Q: What does DFT-PBEsol give for the (11-20) face of Cu7Ag2 (space group P-31m, no. 162) (d_slab = 4.6 Å)?
A: The work function is 4.60 eV.

Q: What does HISS give for the (0001) face of Pt2Te (space group P63/mmc, no. 194) (d_slab = 17.4 Å)?
A: The computed band gap is 0.00 eV.

Q: What does r2SCAN+D3(BJ)-ATM+SOC give for silver at the potassium position in Bi2CuKS4 (space group P21, no. 4) (on 1 of 4 sublattice sites) (remark: doubtful: it includes the strain energy of another functional's geometry)?
A: The substitution energy is 3.16 eV.

Task: estimate the r2SCAN+D3(BJ) result for a sheet of BaSbSe2F (space group P21/c) (1 layer) (remark: doubtful).
Answer: hole mass (harmonic mean over directions) 2.596 m_e

Task: estimate the DFT-PBEsol result for Ti substituting for Nb (site 2 of 2) in Nb3MnSe6 (space group P6322) (1 in 12) (remark: doubtful: the average over energy may be far from the value at the Fermi level itself, and can even change the other way).
Answer: spin polarisation near the Fermi level 45.06 %

Q: What does MN15-L give for HfPtGe (space group P31m)?
A: The density of states within about 0.4 eV of the Fermi level is 0.380 states/eV per atom.

Q: What does r2SCAN+rVV10 give for chlorine at the tellurium position (site 1 of 4) in Mo3TiTe8 (space group Cm, no. 8) (on 1 of 16 sublattice sites)?
A: The lattice constant a is 7.145 Å, the lattice constant b is 28.09 Å, the lattice constant c is 3.549 Å, the mean distance from the doped site to its 3 nearest neighbours is 2.498 Å and the change in volume per atom is -0.741 %.

Q: What does DFT-PBEsol give for the (100) face of VHfO4 (space group C2/m, no. 12) (d_slab = 12.1 Å)?
A: The ionization energy is 4.46 eV.

Task: estimate the r2SCANh result for orthorhombic MgSiN2.
Answer: computed widest gap near the Fermi level 5.565 eV and computed gap between filled and empty levels 5.565 eV
As measured, MgSiN2 (Pna21) has a band gap of 5.6 eV (X-ray emission and absorption).

Task: estimate the DFT-HSE06 result for Cd4O2SeS (space group I-4).
Answer: hole mass (harmonic mean over directions) 0.361 m_e and energy of mixing from Cd2OS and Cd2OSe in the I-42d structure 2.799 meV/atom

Task: estimate the DFT-HSE06 result for the (010) face of B2O3-II (d_slab = 9.2 Å).
Answer: electron affinity 0.74 eV

Q: What does SevenNet-l3i5 (machine-learned potential) give for a neutral C interstitial in Ni7B3 (space group P63mc) (40-atom cell, Ni-rich)?
A: The formation energy is 2.21 eV.

Q: What does SOGGA give for a neutral Al interstitial in LaIr2Al3 (space group Cmcm) (24-atom cell)?
A: The density of states within about 0.4 eV of the Fermi level is 0.430 states/eV per atom.

Q: What does DFT (LDA) give for the (11-20) face of Ga2AgAu2Sc (space group P-3m1, no. 164) (d_slab = 8.9 Å) (remark: doubtful: it includes the strain energy of another functional's geometry)?
A: The surface energy is 1.38 J/m².

Q: What does r2SCAN+SOC give for Zr2Mg3 (space group R-3m, no. 166)?
A: The density of states within about 0.2 eV of the Fermi level is 0.628 states/eV per atom.

Task: estimate the DFT (LDA) result for a neutral magnesium monovacancy in HgCd2MgTe4 (space group Amm2, no. 38) (32-atom simulation cell).
Answer: computed widest gap near the Fermi level 0.365 eV and computed gap between filled and empty levels 0.000 eV